{"compound": "cubic TaRhCo₄", "space_group": "F4̄3m", "system": "Sc substituting for Ta (Sc_Ta), 1 in 4", "method": "r²SCAN", "near-Fermi-level density of states (DOS, window half-width ≈ 0.4 eV) [states/eV per atom]": 1.006, "spin polarisation near the Fermi level [%]": -57.52, "cell spin magnetic moment [Bohr magnetons]": 28.62, "maximum local spin moment [Bohr magnetons]": 1.884}
{"compound": "cubic Ti₃Pt", "space_group": "Pm3̄n", "system": "Ir substituting for Pt (Ir_Pt), 12.5% Ir", "method": "GAM", "near-Fermi-level density of states (DOS, window half-width ≈ 0.4 eV) [states/eV per atom]": 1.320}
{"compound": "cubic TiRuNiAl", "space_group": "F4̄3m", "system": "neutral Al on the Ti site (Al_Ti), 32-atom cell", "method": "LAK", "near-Fermi-level density of states (DOS, window half-width ≈ 0.4 eV) [states/eV per atom]": 0.618}
{"compound": "hexagonal NbSe₂", "space_group": "P6₃/mmc", "system": "N substituting for Se (N_Se) (site 1 of 2), 3.12% N", "method": "MGGAC", "remark": "doubtful: the cells may differ in a second way, such as a distortion that only some of them made, so their differences needn't come from the stated change", "near-Fermi-level density of states (DOS, window half-width ≈ 0.4 eV) [states/eV per atom]": 0.542}
{"compound": "trigonal FeIr₂", "space_group": "P3̄m1", "system": "Ru substituting for Fe (Ru_Fe), 1 in 9", "method": "HSEsol", "near-Fermi-level density of states (DOS, window half-width ≈ 0.4 eV) [states/eV per atom]": 0.681, "spin polarisation near the Fermi level [%]": 4.16, "cell spin magnetic moment [Bohr magnetons]": 27.13, "maximum local spin moment [Bohr magnetons]": 3.446}
{"compound": "rhombohedral Ti₄MoC₅", "space_group": "R3̄m", "system": "B substituting for C (B_C) (site 1 of 3), 1 in 20", "method": "r²SCAN", "near-Fermi-level density of states (DOS, window half-width ≈ 0.4 eV) [states/eV per atom]": 0.242}
{"compound": "Y2Pt4InGa", "space_group": "P-3m1", "system": "Zn substituting for Pt (next to 3 Ga, 4 Pt and 4 Y), 25% Zn", "method": "LDA", "near-Fermi-level density of states (DOS, window half-width ≈ 0.4 eV) [states/eV per atom]": 0.424}
{"compound": "trigonal HgSb₂", "space_group": "P3̄m1", "method": "r²SCAN", "near-Fermi-level density of states (DOS, window half-width ≈ 0.4 eV) [states/eV per atom]": 0.322}
{"compound": "CuZnRhO4", "space_group": "Imma", "system": "neutral Cu vacancy, 28-atom cell", "method": "PBEsol", "near-Fermi-level density of states (DOS, window half-width ≈ 0.4 eV) [states/eV per atom]": 0.621}
{"compound": "orthorhombic Mo₇WCr", "space_group": "Fmm2", "method": "r²SCAN", "near-Fermi-level density of states (DOS, window half-width ≈ 0.4 eV) [states/eV per atom]": 0.606, "Mo₈Cr–W₈Cr mixing energy (I4/mmm endmembers as reference) [meV/atom]": -0.580}
{"compound": "Cu3SbS4", "space_group": "Pmn21", "system": "Mg substituting for Cu (site 1 of 2), 1 in 12", "method": "LDA", "near-Fermi-level density of states (DOS, window half-width ≈ 0.4 eV) [states/eV per atom]": 0.339}
{"compound": "rhombohedral Ti₃W₃Al₂", "space_group": "R32", "system": "Cr substituting for W (Cr_W), 1 in 12", "method": "OFR2", "near-Fermi-level density of states (DOS, window half-width ≈ 0.4 eV) [states/eV per atom]": 1.039}